Task: estimate the r2SCAN+rVV10 result for Ga,P co-doped antipolar orthorhombic Pbca Hf₀.₅Zr₀.₅O₂ with 6.25% Ga and 6.25% P on the cation sites (fully relaxed Hf₁₄Zr₁₄Ga₂P₂O₆₄ supercell, one special quasi-random structure).
Answer: average QTAIM atomic charge of Ga 2.01 e, average QTAIM atomic charge of Hf 2.73 e, average QTAIM atomic charge of Zr 2.69 e, average QTAIM atomic charge of P 3.84 e and average QTAIM atomic charge of O -1.37 e

Q: What does r2SCAN+rVV10 give for B3-type GaN with cation-site occupancies of 8.33% Mg and 8.33% Ge (fully relaxed Ga₄₀Mg₄Ge₄N₄₈ supercell, one special quasi-random structure)?
A: The average QTAIM atomic charge of Ga is 1.65 e, the average QTAIM atomic charge of Ge is 2.05 e, the average QTAIM atomic charge of Mg is 1.69 e and the average QTAIM atomic charge of N is -1.69 e.

Q: What does r2SCAN+rVV10 give for rock salt GaN with Ca on 25% of the cation sites and Nb on 12.5% of the cation sites (stress-free, one quasi-random Ga30Ca12Nb6N48 cell)?
A: The average QTAIM atomic charge of Ga is 1.61 e, the average QTAIM atomic charge of Nb is 2.43 e, the average QTAIM atomic charge of Ca is 1.46 e and the average QTAIM atomic charge of N is -1.68 e.

Q: What does r2SCAN+rVV10 give for layered hexagonal phase of GaN containing beryllium at 16.7% and titanium at 16.7% of the cation sites, constrained to stay flat (fully relaxed Ga₃₂Be₈Ti₈N₄₈ supercell, one special quasi-random structure)?
A: The average QTAIM atomic charge of Ga is 1.70 e, the average QTAIM atomic charge of Be is 1.74 e, the average QTAIM atomic charge of Ti is 2.05 e and the average QTAIM atomic charge of N is -1.76 e.

Task: estimate the r2SCAN+rVV10 result for (Ca, Nb)-codoped w-GaN with Ca on 8.33% and Nb on 4.17% of cation sites (fully relaxed Ga₄₂Ca₄Nb₂N₄₈ supercell, one special quasi-random structure).
Answer: average QTAIM atomic charge of Ga 1.65 e, average QTAIM atomic charge of Ca 1.45 e, average QTAIM atomic charge of Nb 2.35 e and average QTAIM atomic charge of N -1.67 e

Task: estimate the r2SCAN+rVV10 result for Mg/Ta co-doped rocksalt GaN with 8.33% Mg and 4.17% Ta on the cation sites (fully relaxed Ga₄₂Mg₄Ta₂N₄₈ supercell, one special quasi-random structure).
Answer: average QTAIM atomic charge of Ga 1.75 e, average QTAIM atomic charge of Ta 2.68 e, average QTAIM atomic charge of Mg 1.72 e and average QTAIM atomic charge of N -1.79 e

Q: What does r2SCAN+rVV10 give for B3-type GaN with cation-site occupancies of 16.7% Mg and 16.7% Sn (fully relaxed Ga₃₂Mg₈Sn₈N₄₈ supercell, one special quasi-random structure)?
A: The average QTAIM atomic charge of Ga is 1.64 e, the average QTAIM atomic charge of Sn is 1.99 e, the average QTAIM atomic charge of Mg is 1.69 e and the average QTAIM atomic charge of N is -1.71 e.

Task: estimate the r2SCAN+rVV10 result for layered hexagonal phase of GaN containing magnesium at 25% and germanium at 25% of the cation sites, constrained to stay flat (fully relaxed Ga₂₄Mg₁₂Ge₁₂N₄₈ supercell, one special quasi-random structure).
Answer: average QTAIM atomic charge of Ga 1.70 e, average QTAIM atomic charge of Mg 1.71 e, average QTAIM atomic charge of Ge 2.08 e and average QTAIM atomic charge of N -1.80 e

Q: What does r2SCAN+rVV10 give for Li/P co-doped rocksalt GaN with 4.17% Li and 4.17% P on the cation sites (fully relaxed Ga₄₄Li₂P₂N₄₈ supercell, one special quasi-random structure)?
A: The average QTAIM atomic charge of Ga is 1.75 e, the average QTAIM atomic charge of P is 3.22 e, the average QTAIM atomic charge of Li is 0.89 e and the average QTAIM atomic charge of N is -1.77 e.

Q: What does r2SCAN+rVV10 give for antipolar o-Hf₀.₇₅Zr₀.₂₅O₂ (Pbca) with 6.25% Ga cation substitution compensated by 1.56% vacancies on the O sublattice (fully relaxed Hf₂₃Zr₇Ga₂O₆₃ supercell, one special quasi-random structure)?
A: The average QTAIM atomic charge of Ga is 2.00 e, the average QTAIM atomic charge of Hf is 2.73 e, the average QTAIM atomic charge of Zr is 2.68 e and the average QTAIM atomic charge of O is -1.36 e.